{"formula": "tetragonal Ba₃Sc₂Te₂O₁₂(001)", "sg": "P4̄m2", "xc": "r²SCAN", "remark": "may be polar", "γ_surf [J m⁻²]": 1.15}
{"formula": "Li12Ge2S5", "sg": "R-3m", "xc": "r²SCANh", "formation energy per atom [eV/atom]": -1.26}